DFT results

Q: What does hybrid DFT (HSE06) give for Ag1 Au1 O4 Sr2 in #12 (remark: without LO-TO splitting)?
A: The highest zone-center phonon frequency is 588 cm-1.

Q: What does DFT (r2SCAN) give for Ca2AuSb in I4/mmm?
A: The calculated band gap is 0.5 eV.

Q: What does HISS give for Ge5 Si1 Sn2 in #156 (-1.5% uniaxial strain along [0001])?
A: The energy relative to the unstrained cell is 2.797 meV/atom and the uniaxial stress, positive in tension is -2.391 GPa.

Task: estimate the hybrid DFT (HSE06) result for rock-salt BaO in Fm-3m.
Answer: volume 21 Å³/atom

Q: What does hybrid DFT (HSE06) give for Al2 Au5 Zn1 in #65 (remark: doubtful: it includes the strain energy of another functional's geometry)?
A: The formation energy is -0.3 eV/atom.

Q: What does r2SCANh give for Ga1 O8 V3 in #8 (-2.4% uniaxial strain along [010]) (remark: doubtful: the cell isn't fully relaxed)?
A: The largest spin moment on one atom is 0.756 μB, the energy relative to the unstrained cell is 4.939 meV/atom and the uniaxial stress, positive in tension is -5.477 GPa.

Q: What does PET-OMAD-S (machine-learned potential) give for N2 Ti1 V1 W2 in #44?
A: The volume is 11 Å³/atom.

Task: estimate the DD-r2SCANH result for InAl2P3 in I-4m2 (on the lattice of InAl2As3).
Answer: calculated band gap 2.4 eV

Q: What does DFT (r2SCAN) give for Al7 Pt1 in #225?
A: The density is 5.204 g/cm³, the mean distance to the nearest neighbour is 2.787 Å, the lattice constant a is 7.884 Å and the mean distance from the Pt site to its 12 nearest neighbours is 2.787 Å.

Task: estimate the PET-OMat-S (machine-learned potential) result for Al5 Bi2 P1 Sb2 in #160 (-0.8% biaxial strain in the (0001) plane) (remark: without LO-TO splitting).
Answer: highest zone-center phonon frequency 404 cm-1

Q: What does DFT (r2SCAN) give for chalcopyrite CuAlSe2 (+2.25% uniaxial strain along [110], other dimensions held)?
A: The lowest optical phonon at the zone centre (negative if imaginary) is 64.10 cm⁻¹.

Task: estimate the DFT-PBEsol result for Ca1 Mg1 Pb1 in #62 (remark: without LO-TO splitting).
Answer: highest zone-center phonon frequency 237 cm-1